At the DFT-PBE level, substitutional nitrogen on the carbon site (next to 1 Mo and 3 Si) in MoSiC2 (P6_3mc) (25% N) shows a density of states within about 0.4 eV of the Fermi level of 0.512 states/eV per atom. According to DFT-PBEsol, the (101) face of phi-AgIn2 (I4/mcm) (8.9 Å film) (remark: doubtful: it includes the strain energy of another functional's geometry) has a surface energy of 0.64 J/m².